Simulation summary

ZrAs2O6F2 (P-3m1), at 2 GPa by HSE06+D3 (remark: doubtful: two programs disagree under rVV10) => lowest zone-center optical phonon frequency (negative if imaginary) -30.64 cm^-1
ScTa2Ru3 (No. 123), in the LaTa2Ru3 lattice by OFR2 => DOS within ~0.2 eV of EF 0.669 states/eV per atom
Sc2ZnO4 (No. 160), at 12 GPa by r2SCAN => relative volume change -6.249 %
HfZrO4 (P-4m2), 1 + 1 superlattice by PBEsol => relative permittivity εr (electronic contribution, averaged over directions) 5.385, mean long-wavelength refractive index 2.320, birefringence Δn (ne − no) -0.121
Ca3GeO (No. 74), biaxially strained by +2.25% in the (001) plane by r2SCAN => strain energy 9.154 meV atom⁻¹, avg. in-plane stress (+ = tension) 3.001 GPa
Zr2MoSi6 (C222) by PET-OMat-S (machine-learned potential) => bulk modulus K 140 GPa
In4NPAs2 (P-42m) by mBEEF => volume per atom 24.2 Å3/atom
CaCuSn (No. 129) by r2SCAN => DOS within ~0.2 eV of EF 0.462 states/eV per atom
Au2AgZn (No. 123) by MS-B86bl => ΔHf -0.17 eV/atom
Fr2KTl3Cl6 (Amm2) by PBEsol => hole conductivity effective mass (directional harmonic mean) 0.729 mₑ
LiTiPtAl (No. 216) by HSE06 => calculated energy band gap 1.70 eV
MoBr3 (No. 12), in the MoCl3 lattice by HSE06 => calculated energy band gap 2.76 eV